r2SCAN+rVV10//rev-vdW-DF2 run on process Ti(NH₃)Br(a) → Ti(HBr)(NH₂)(a) at the N/Ti-terminated TiN(100) surface (remark: the same calculation in rev-vdW-DF2 missed its lab check; a lower path, on which other bonds change too, may exist) finished: activation energy from the adsorbed reactant = 2.63 eV